SnHfV2S8 (P2/m), in the SnHfNb2S8 lattice; rVV10; average nearest-neighbor distance ⟨d_NN⟩ 2.464 Å; mean distance d_avg of the 6 nearest atoms from the V site 2.444 Å
Zn2GeO4 (Cmmm), on the lattice of Zn2SnO4; HSE06; average nearest-neighbor distance ⟨d_NN⟩ 1.949 Å; mean distance d_avg of the 6 nearest atoms from the Ge site 2.011 Å
CdGaSbTe (R3m), +2.25% biaxial strain in the (0001) plane, other dimensions held; r2SCAN; average nearest-neighbor distance ⟨d_NN⟩ 2.741 Å; d_min(Te–first shell) 2.700 Å; maximum distance from Te to its first-shell neighbors 2.856 Å
HfS (P6_3/mmc), in the TiS lattice; PBEsol; average nearest-neighbor distance ⟨d_NN⟩ 2.448 Å; mean distance d_avg of the 6 nearest atoms from the Hf site 2.448 Å
Ta2WCN2 (Pm), in the Ta2NbCN2 lattice; r2SCAN; average nearest-neighbor distance ⟨d_NN⟩ 2.093 Å; mean distance d_avg of the 6 nearest atoms from the W site 2.170 Å
MoNi2 (Fd-3m), in the NbNi2 lattice; r2SCAN; average nearest-neighbor distance ⟨d_NN⟩ 2.517 Å; mean distance d_avg of the 16 nearest atoms from the Mo site 2.822 Å
hexagonal close-packed Ti, [11-20]–[1-100] shear strain: +4.5%; r2SCAN; average nearest-neighbor distance ⟨d_NN⟩ 2.851 Å; d_min(Ti–first shell) 2.851 Å; maximum distance from Ti to its first-shell neighbors 2.994 Å
orthorhombic LaTaO4, uniaxial [010] strain of +2%, laterally clamped; r2SCAN; average nearest-neighbor distance ⟨d_NN⟩ 2.031 Å; d_min(La–first shell) 2.402 Å; maximum distance from La to its first-shell neighbors 3.027 Å